- NaRu(CO3)2 (space group R-3): r²SCAN electron density of states mass 13 m_e, effective density of conduction states at 300 K 1.2e+21 per cm³, distance to the next conduction band of its spin 1.53 eV, hole mass 25 m_e, hole density of states mass 22 m_e, effective density of valence states at 300 K 2.6e+21 per cm³